| formula | symmetry | system | method | max. displacement of host atoms [Å] |
|---|---|---|---|---|
| Sb4STe5 | P1 | neutral Sb vacancy (site 1 of 4), 30-atom cell | PBE+D3(BJ) | 0.232 |